| crystal | symmetry | method | result |
|---|---|---|---|
| BiIr3S6 | No. 163 | r2SCAN | density 7.58 g/cm³; energy above competing phases 96 meV/atom; cohesive energy 4.56 eV/atom |
| Pd4GaTh2O3 | No. 139 | r2SCAN | density 10.52 g/cm³; energy above competing phases 105 meV/atom; cohesive energy 6.14 eV/atom; states at Fermi level 0.07 per eV per atom |
| SrMo2O7 | No. 14 | r2SCAN | density 4.10 g/cm³; energy above competing phases 27 meV/atom; cohesive energy 5.76 eV/atom |
| ReOs2GaGe4 | No. 118 | r2SCAN | density 12.68 g/cm³; energy above competing phases 56 meV/atom; cohesive energy 5.26 eV/atom |